| Compound | Symmetry | Method | Remark | Net moment [μB per atom] |
|---|---|---|---|---|
| ScSeS | Immm | PBE | - | 0.0 |
| TaSi2 | I4/mmm | r2SCAN | - | 0.0 |
| CdBF4I | C2 | vdW-DF-cx | - | 0.0 |
| ScF3 | Pnma | r2SCAN+rVV10 | - | 0.0 |
| GaFe5Si4 | R-3m | r2SCAN | - | 0.0 |
| LuTlS2 | R-3m | r2SCAN+rVV10 | - | 0.0 |
| Cs3BrCl2 | P4/mmm | r2SCAN+rVV10 | - | 0.0 |
| Ca2PBr | R-3m | r2SCAN | - | 0.0 |
| defect chalcopyrite In2ZnTe4 | - | HSE06+D3 | - | 0.0 |
| Ru2Gd5P5 | I4/mmm | r2SCAN | the magnetic order is undecided | 3.0 |
| SnCaSiO5 | C2/c | r2SCAN | - | 0.0 |
| Pa3Ce | Pm-3m | PBE | - | 0.0 |
| RhGaCl6 | C2/c | r2SCAN | - | 0.0 |
| NbAg3S4 | P-43m | r2SCAN+rVV10 | - | 0.0 |
| AuBaP | P6_3/mmc | r2SCAN+rVV10 | - | 0.0 |
| Pd2CsP2 | I4/mmm | r2SCAN+rVV10 | - | 0.0 |
| TaSBr | Imm2 | PBEsol | - | 0.0 |
| Pb2Au | P6_3mc | r2SCAN+rVV10 | - | 0.0 |
| Ru3LuC | Pm-3m | r2SCAN | - | 0.0 |
| Pt2ThGe2 | P4/nmm | r2SCAN+rVV10 | - | 0.0 |
| IrRbCsGe | P3m1 | r2SCAN | - | 0.0 |
| V2MgBaNa2O8 | P-3m1 | r2SCAN | - | 0.0 |
| beta-AuSe | - | r2SCAN+rVV10 | - | 0.0 |
| ZnBa2As2 | Ibam | r2SCAN+rVV10 | - | 0.0 |
| Ga2CuPS6 | Cc | LDA | - | 0.0 |
| CrB-type SrGe | Cmcm | PBE | - | 0.0 |
| SnGa2Pt2 | P6_3/mmc | r2SCAN | - | 0.0 |
| Th3N2Te2F2 | P-3m1 | r2SCAN | - | 0.0 |
| Tl3IBr2 | P4/mmm | r2SCAN+rVV10 | - | 0.0 |
| HfO(TeO3) | P21/c | r2SCAN+rVV10 | - | 0.0 |
| AuNi2Mg3La3 | P-62m | r2SCAN | - | 0.0 |
| LaIr3B2 | P6/mmm | r2SCAN+rVV10 | - | 0.0 |